Calculations on a Si dangling bond (backed by two Si and one O) with added O near the interface of SiO2 on Si0.75Ge0.25(001) strained to Si (d_int = 0.8 Å (in Si0.75Ge0.25, from interface #2)) with hybrid DFT (HSE06) (remark: one site in one model; a lower structure may be missing; the passivant also bonds to other atoms; this method missed its lab check) yield a thermodynamic charge-state transition energy (0/-1) from the valence band top of Si0.75Ge0.25 of 0.17 eV.

Calculations on the reaction AlCl3* → AlCl2* + Cl* on Al-terminated RuAl(100) precovered with 1.9 dmbd per nm² (1.61 nm² cell, dmbd: 2,3-dimethylbutadiene) with optB88-vdW//rev-vdW-DF2 (remark: the same calculation in rev-vdW-DF2 missed its lab check on clean surfaces' barriers; the saddle has no imaginary mode on a rigid slab; the layer rearranges into a higher form than its reference, and a lower one may exist) yield an activation energy from the adsorbed reactant of 1.05 eV and an apparent activation barrier, referenced to the gas-phase reactant of -1.53 eV.

Calculations on an In atom (bonded to 6 O at 2.12 to 2.26 Å) in amorphous InGaO_x (In/Ga = 3/1) (sample 5, generated by quenching, no defect introduced) with LAK on r²SCAN geometries (remark: such values missed their lab check, which had only other elements; a learned potential made the glass) yield a ¹¹⁵In quadrupolar coupling constant C_Q of -170 MHz.

With PBEsol on r²SCAN geometries, we obtain for an Au atom occupying a Mo lattice site in hexagonal MoC in P-6m2, hexagonal (chemical-potential range limited by precipitation of the pure elements or by vacancies forming spontaneously, without other compounds as competing phases) (remark: not checked against measurements) a defect formation energy of dissolved Au, Mo-rich chemical potentials, bulk Au reference of 4.81 eV and a defect formation energy of dissolved Au, C-rich chemical potentials, bulk Au reference of 4.36 eV.